With transition-state theory on rev-vdW-DF2//r²SCAN+rVV10, we obtain for the reaction HfCl4 → HfCl3* + Cl* at a full inhibitor layer of benzotriazole (bound by benzotriazole + OH* → C6H4N3* + H2O; 4.2 per nm²), less one molecule per cell, on a-HfO2 with an OH site density of 6.7 sites/nm² (1.19 nm² slab cell, gas phase at 10 Pa) (remark: not checked against measurements; from a constrained structure, not a true saddle; one patch of a glass that a learned potential made; other bonds change too; the top may be a constrained point on the way into the layer; with estimated vibrations) a log10 of the reverse rate constant in s⁻¹ (250 °C) of 5.2. Calculations on the reaction C5H7O2* + H2 → Hacac + H* at a full inhibitor layer of acetylacetone (enol) (bound by Hacac → C5H7O2* + ½ H2; 2.4 per nm²) on Pt (111), bare (simulation cell cross-section 1.67 nm²) with optB88-vdW//r²SCAN+rVV10 (remark: r2SCAN+rVV10 missed its lab check on layers' densities and losses) yield a reaction energy (from the separated reactants to the adsorbed products) of -0.40 eV, a reaction energy (from the separated reactants to the separated products) of 0.62 eV and a desorption energy of the gaseous product of 1.02 eV. With transition-state theory on r²SCAN+rVV10, we obtain for the reaction Ru(tmm)(CO)3 → Ru(tmm)(CO)2* + CO* (Ru(tmm)(CO)3 = tricarbonyl(trimethylenemethane)ruthenium) at a full inhibitor layer of dichlorodimethylsilane (bound by SiMe2Cl2 → SiC2H5Cl2* + ½ H2; 2.5 per nm²), less one molecule per cell, on bare Ru(0001) (1.57 nm² cell, gas at 10 Pa) (remark: not checked against measurements; the inhibitors move aside, over an unknown barrier; with estimated vibrations) a log10 of the reverse rate constant in s⁻¹ (250 °C) of 11.4 and a log10 of the reaction probability per collision (250 °C) of 0.0. With optB88-vdW//r²SCAN+rVV10, we obtain for the reaction O-[C3H9Si]* + MoCl5 → O-MoCl4* + [C3H9Si]Cl at a full inhibitor layer of (dimethylamino)trimethylsilane (bound by SiMe3(NMe2) + H* → SiC3H9* + C2H7N; 2.5 per nm²), less one molecule per cell, on (101)-oriented α-cristobalite SiO2 with single ≡Si–OH groups at a surface concentration of 4.9 nm⁻² (simulation cell cross-section 1.63 nm²) (remark: not checked against measurements) a reaction energy (from the separated reactants to the adsorbed products) of -0.14 eV and a reaction energy (from the separated reactants to the separated products) of -0.17 eV. With transition-state theory on optB88-vdW//r²SCAN+rVV10, we obtain for H2 adsorbed on a full inhibitor layer of ethanol (bound by EtOH → C2H5O* + H*; 5.1 per nm²) on bare C54-TiSi2(001) (1.57 nm² cell, gas at 10 Pa) (remark: r2SCAN+rVV10 missed its lab check on layers' densities and losses; the reference surface relaxed to a lower form; the slab has a lower form) a log10 of the equilibrium fractional coverage by the intact molecule, ignoring reactions (250 °C) of -6.1. With r²SCAN+rVV10, we obtain for bis(acetylacetonato)dicarbonylruthenium adsorbed on TiN(111) with a full monolayer of O at the next-layer N lattice sites and 1/3 ML H bonded to O (simulation cell cross-section 1.62 nm²) a change in the cell's dipole moment on adsorption (positive if its positive end points outward) of -0.12 e Å, a change in work function on adsorption of 0.14 eV, a zero-point correction to the adsorption energy of 0.05 eV and a harmonic entropy of adsorption (250 °C, 1 bar) of -262 J/(mol K). With r²SCAN+rVV10, we obtain for the reaction Ru(tmm)(CO)3 → Ru(tmm)(CO)2* + CO* (Ru(tmm)(CO)3 = tricarbonyl(trimethylenemethane)ruthenium) at a full inhibitor layer of 1,2,4-triazole (bound by triazole → C2H2N3* + ½ H2; 5.4 per nm²) on Cu (111), bare (simulation cell cross-section 1.48 nm²) (remark: not checked against measurements; the inhibitors move aside, over an unknown barrier) a reaction energy (from the separated reactants to the adsorbed products) of -0.36 eV. With transition-state theory on optB88-vdW//r²SCAN+rVV10, we obtain for the reaction Ge-H* + MoF6 → Ge-F* + MoHF5 on Si0.5Ge0.5(100)-2×1 surface with one hydrogen atom bonded to each end of every dimer (1.22 nm² slab cell, gas phase at 10 Pa) (remark: r2SCAN+rVV10 missed its lab check on sticking probabilities; a higher saddle may lie on the way; an electron probably moves on adsorption; one random arrangement of the alloy; the path was followed in a higher electronic state; with estimated vibrations) a log10 of the rate constant of the reaction from the adsorbed state in s⁻¹ (250 °C) of 1.2. With transition-state theory on r²SCAN+rVV10, we obtain for the reaction MoO2(acac)2 → C10H13MoO6* + H* (by C-H scission; MoO2(acac)2 = bis(acetylacetonato)dioxomolybdenum) at a full inhibitor layer of acetic acid (bound by AcOH → C2H3O2* + ½ H2; 7.4 per nm²), less one molecule per cell, on W (110), bare (1.48 nm² slab cell, gas phase at 10 Pa) (remark: not checked against measurements; a product has no bond to the surface, and might desorb; assumes that the H is carried off; with estimated vibrations) a log10 of the net rate per site in s⁻¹, ignoring competing reactions (150 °C) of -13.0, a log10 of the net rate per site in s⁻¹, ignoring competing reactions (250 °C) of -11.7 and a log10 of the net rate per site in s⁻¹, ignoring competing reactions (350 °C) of -10.7. With transition-state theory on ωB97M-V//r²SCAN+rVV10, we obtain for the reaction NH2* + ethanedithiol → C2H5S2* + NH3 (ethanedithiol = 1,2-ethanedithiol) on a-Si3N4 with 4.3 NH2/nm² and 4.3 NH/nm² (1.16 nm² slab cell, gas phase at 10 Pa) (remark: r2SCAN+rVV10 missed its lab check on sticking probabilities; its edge-sharing tetrahedra may be unusually reactive; one patch of a glass that a learned potential made; the saddle covers only part of the step; the slab has a lower form) a log10 of the reverse rate constant in s⁻¹ (250 °C) of 1.8. Calculations on MoF6 adsorbed on a full inhibitor layer of (dimethylamino)trimethylsilane (bound by SiMe3(NMe2) → SiC5H14N* + ½ H2; 2.0 per nm²), less one molecule per cell, on Mo (110), bare (simulation cell cross-section 1.54 nm²) with rev-vdW-DF2//r²SCAN+rVV10 (remark: not checked against measurements) yield a molecular adsorption energy (negative if bound) of -3.16 eV. With ωB97M-V//r²SCAN+rVV10, we obtain for the reaction MoOCl3* + H2 → MoHOCl2* + HCl on hydroxylated monoclinic ZrO2(-111), with 4.5 bridging OH per nm², carrying the product of O-H* + MoOCl4 → O-MoOCl3* + HCl (simulation cell cross-section 1.33 nm²) (remark: not checked against measurements) an activation barrier (from the adsorbed state) of 1.41 eV, a transition-state energy (relative to the separated reactants) of 1.21 eV, a reaction energy (from the separated reactants to the adsorbed products) of 0.85 eV, a reaction energy (from the separated reactants to the separated products) of 0.93 eV and a desorption energy of the gaseous product of 0.08 eV. Calculations on the initial uptake of tricarbonyl(2,3-dimethylbutadiene)ruthenium with no inhibitor on bare Ru(0001) versus bare amorphous Al2O3 (precursor at 10 Pa) with transition-state theory on optB88-vdW//r²SCAN+rVV10 (no better than guessing on published processes) (remark: r2SCAN+rVV10 missed its lab check on sticking probabilities; first steps on ideal surfaces, not a film's selectivity; one patch of a glass that a learned potential made; the limits are for a further step that takes 1 s or no time; this approach missed its lab check on selectivity; uptake on Ru(0001) may be too high) yield a lower limit of log10 of the uptake rate on Ru(0001) over that on bare Al2O3 (150 °C) of 0.0, a lower limit of log10 of the uptake rate on Ru(0001) over that on bare Al2O3 (250 °C) of 0.4, a lower limit of log10 of the uptake rate on Ru(0001) over that on bare Al2O3 (350 °C) of 1.1, a upper limit of log10 of the uptake rate on Ru(0001) over that on bare Al2O3 (150 °C) of 4.6, a upper limit of log10 of the uptake rate on Ru(0001) over that on bare Al2O3 (250 °C) of 4.8 and a upper limit of log10 of the uptake rate on Ru(0001) over that on bare Al2O3 (350 °C) of 5.0. Calculations on the reaction MoO2Cl2 → MoO2Cl* + Cl* at a full inhibitor layer of aniline (bound by aniline → aniline*; 1.3 per nm²) on bare Ir(111) (1.59 nm² cell, gas at 10 Pa) with transition-state theory on optB88-vdW//r²SCAN+rVV10 (remark: not checked against measurements; the product can fall back, so it assumes a further step that takes 1 s; with estimated vibrations) yield a log10 of the net rate per site in s⁻¹, ignoring competing reactions (250 °C) of 2.0, a log10 of the net rate per site in s⁻¹, ignoring competing reactions (400 °C) of 1.6 and a log10 of the net rate per site in s⁻¹, ignoring competing reactions (550 °C) of 1.2. With transition-state theory on r²SCAN+rVV10, we obtain for the reaction [C4H9O3P]H* + HfCl4 → [C4H9O3P]HfCl3* + HCl at a full inhibitor layer of butylphosphonic acid (bound by BuPO3H2 → PC4H10O3* + ½ H2; 5.2 per nm²) on uncovered cubic TaN(100) in a distorted form (1.54 nm² slab cell, gas phase at 10 Pa) (remark: not checked against measurements; a higher saddle may lie on the way; from a constrained structure, not a true saddle; the ideal slab's distortion is peculiar to this cell; the separated products may be too high; with estimated vibrations) a log10 of the net rate per site in s⁻¹, ignoring competing reactions (150 °C) of -25.4, a log10 of the net rate per site in s⁻¹, ignoring competing reactions (250 °C) of -20.8 and a log10 of the net rate per site in s⁻¹, ignoring competing reactions (350 °C) of -17.6. With optB88-vdW//r²SCAN+rVV10, we obtain for the reaction Hf(NMe2)4 → Hf(NMe2)3* + NMe2* (Hf(NMe2)4 = tetrakis(dimethylamido)hafnium) at a full inhibitor layer of aniline (bound by aniline → C6H6N* + ½ H2; 3.4 per nm²) on bare WC(0001), ending in W (0.88 nm² cell) (remark: not checked against measurements; from a constrained structure, not a true saddle; the layer has a lower form) a transition-state energy (relative to the separated reactants) of 5.65 eV and a shift of the transition-state energy by the inhibitor (inhibited less uninhibited surface, each at its best site) of 8.25 eV. Calculations on the reaction [C4H10O3P]* + Ru(tmm)(CO)3 → [C4H10O3P]Ru(tmm)(CO)2* + CO (Ru(tmm)(CO)3 = tricarbonyl(trimethylenemethane)ruthenium) at a full inhibitor layer of butylphosphonic acid (bound by BuPO3H2 → PC4H10O3* + H*; 2.8 per nm²) on wurtzite CoO(0001) with 5.7 bridging OH per nm² (a model of native cobalt oxide) (simulation cell cross-section 1.40 nm²) with HSE06-D3(BJ)//r²SCAN+rVV10 (remark: not checked against measurements) yield a reaction energy (from the separated reactants to the adsorbed products) of 0.89 eV and a reaction energy (from the separated reactants to the separated products) of 0.80 eV. Calculations on the reaction O-[C5H13O2Si]* + MoCl5 → O-MoCl4* + [C5H13O2Si]Cl at a full inhibitor layer of trimethoxy(propyl)silane (bound by Si(nPr)(OMe)3 + H* → SiC5H13O2* + CH4O; 1.6 per nm²) on a-Ta2O5 with an OH site density of 4.7 sites/nm² (simulation cell cross-section 1.27 nm²) with rev-vdW-DF2//r²SCAN+rVV10 (remark: not checked against measurements; an unconfirmed saddle; one patch of a glass that a learned potential made; the slab has a lower form) yield a transition-state energy (relative to the separated reactants) of 0.68 eV and an activation barrier (from the adsorbed state) of 1.69 eV. With transition-state theory on r²SCAN+rVV10, we obtain for the reaction Si-H* + MoCl5 → Si-MoCl4* + HCl on H-terminated Si(110) (one H per top-layer Si atom) (1.25 nm² slab cell, gas phase at 10 Pa) (remark: this method missed its lab check on sticking probabilities; a spin crossing wasn't calculated) a log10 of the net rate per site in s⁻¹, ignoring competing reactions (150 °C) of -6.0, a log10 of the net rate per site in s⁻¹, ignoring competing reactions (250 °C) of -4.3, a log10 of the net rate per site in s⁻¹, ignoring competing reactions (350 °C) of -3.2 and a log10 of the net rate per site in s⁻¹, ignoring competing reactions (450 °C) of -2.4. With transition-state theory on rev-vdW-DF2//r²SCAN+rVV10, we obtain for the reaction C4H9S* → C4H8 + S* + H* at a full inhibitor layer of butanethiol (bound by BuSH + OH* → C4H9S* + H2O; 3.8 per nm²) on disordered RuO2 layer on Ru(0001), with 3.8 OH per nm² (a model of ruthenium's native oxide) (1.57 nm² cell) (remark: r2SCAN+rVV10 missed its lab check on layers' densities and losses; its electronic state is in doubt; one patch of a glass that a learned potential made; the loss may only thin the layer) a log10 of the net rate per site in s⁻¹, ignoring competing reactions (150 °C) of -4.9, a log10 of the net rate per site in s⁻¹, ignoring competing reactions (250 °C) of -1.4, a log10 of the net rate per site in s⁻¹, ignoring competing reactions (350 °C) of 0.9 and a log10 of the net rate per site in s⁻¹, ignoring competing reactions (450 °C) of 2.7.